| crystal | symmetry | system | functional | calculated band gap [eV] | lab value |
|---|---|---|---|---|---|
| GaAl5N6 | - | (10-10)-oriented film, about 9 Å thick ({11-20} on the underlying hexagonal axes) | HSE06@PBE | 4.1 | - |
| 1T-PtSSe | - | atomically thin sheet, 2 layers | optB88-vdW | 0.4 | - |
| SnSi5C6 | Pm | - | GGA-PBE | 0.9 | - |
| InN | F-43m | - | PBE0 | 1.0 | band gap = 0.61 eV (zincblende, direct) |
| Sn3Ge6Se4S2Te3 | Cm | - | HSE06 | 0.7 | - |
| B1 PbTe | - | - | B3PW91 | 1.7 | band gap = 0.29 eV (bulk) |
| TaMoW2N4 | P3m1 | (11-20) slab, 5.8 Å film | GGA-PBE | 0.0 | - |
| GaMnNi2 | I4/mmm | (100) slab, 3.7 Å film | vdW-DF-C09 | 0.0 | bulk GaMnNi2 (phase not stated): band gap = 0 eV (metallic, no gap) |